{"compound": "BaIn2O4", "space_group": "Fd-3m", "method": "r²SCAN", "magnetic moment per atom [μB per atom]": 0.00}
{"compound": "La3CaN", "space_group": "Pm-3m", "method": "r2SCAN+rVV10", "magnetic moment per atom [μB per atom]": 0.00}